First-principles data

[r2SCAN + defect scattering theory] RhSi (No. 198), one extra Si atom, having replaced one Rh by kick-out, that Rh pushed off its site (remark: not checked against measurements; only the initial slope, as a whole at.% may add far less; may not be converged with the cell's size; a host atom left its site as it relaxed): Δρ0/c in the dilute limit = 668 μΩ cm per at.%
[RPBE + defect scattering theory] TiSi₂ (No. 63), rearranged defect that replaces one Ti with B (remark: not checked against measurements; less reliable, as a host atom has left its site): isotropic average of the dilute-limit defect resistivity per at.% = 75.8 μΩ cm per at.%
[LAK + defect scattering theory] Pt2Al3 (P-3m1), interstitial O next to a vacancy of Al, vacancy on the 2d Al site (remark: not checked against measurements; only metastable, as the same atoms are lower as a pair): isotropic average of the dilute-limit defect resistivity per at.% = 32.2 μΩ cm per at.%
[r2SCAN + defect scattering theory] Al₃Ta (No. 139), O in an interstitial position paired with the Al vacancy, V_Al at Wyckoff 4d, D0₂₂ (Al3Ti-type) (remark: not checked against measurements; only the initial slope, as a whole at.% may add far less; spin-orbit coupling would change it): isotropic average of the dilute-limit defect resistivity per at.% = 95.9 μΩ cm per at.%, residual resistivity increase per at.% of defects along [100], dilute limit = 46.1 μΩ cm per at.%, specific residual resistivity along the c axis (dilute limit) = 196 μΩ cm per at.%
[RPBE + defect scattering theory] Ru₂Al₃ (No. 139), C in an interstitial position paired with the Ru vacancy (remark: not checked against measurements; only metastable, as the same atoms are lower as a pair): isotropic average of the dilute-limit defect resistivity per at.% = 70.9 μΩ cm per at.%
[PBEsol + defect scattering theory] Al2La (Fd-3m), interstitial C next to a vacancy of La (remark: not checked against measurements; a host atom left its site as it relaxed): Δρ0/c in the dilute limit = 65.8 μΩ cm per at.%
[r2SCAN + defect scattering theory] Al₃Li (No. 221), Cl in an interstitial position (remark: not checked against measurements; less reliable, as a host atom has left its site): Δρ0/c in the dilute limit = 13.6 μΩ cm per at.%
[LAK + defect scattering theory] Pd₂Al₃ (No. 164), O at a vacancy of Pd near Pd on Al's site, replacing one 1a Al atom (remark: not checked against measurements; less reliable, as a host atom has left its site; probably only metastable against splitting into two defects): isotropic average of the dilute-limit defect resistivity per at.% = 38.2 μΩ cm per at.%
[r2SCAN + defect scattering theory] Al8Mo3 (C2/m), interstitial C next to a vacancy of Al, vacancy on the 4i Al site whose nearest neighbor is Al at 2.68 Å, cell with β = 101° (remark: not checked against measurements; only the initial slope, as a whole at.% may add far less; may not be converged with the cell's size; it's magnetic in only some functionals): isotropic average of the dilute-limit defect resistivity per at.% = 2600 μΩ cm per at.%, residual resistivity increase per at.% of defects along [100], dilute limit = 1680 μΩ cm per at.%, residual resistivity increase per at.% of defects along [010], dilute limit = 4830 μΩ cm per at.%, specific residual resistivity along the c axis (dilute limit) = 1530 μΩ cm per at.%
[RPBE + defect scattering theory] PtAl₂ (No. 225), one extra Cl atom, having replaced one Pt by kick-out, that Pt pushed off its site (remark: not checked against measurements; less reliable, as a host atom has left its site): Δρ0/c in the dilute limit = 17.5 μΩ cm per at.%
[LAK + defect scattering theory] RuAl (No. 221), C in an interstitial position paired with the Ru vacancy (remark: not checked against measurements): Δρ0/c in the dilute limit = 9.85 μΩ cm per at.%
[PBEsol + defect scattering theory] HfAl (No. 63), Cl at a vacancy of Al near Al on Hf's site (remark: not checked against measurements): isotropic average of the dilute-limit defect resistivity per at.% = 54.8 μΩ cm per at.%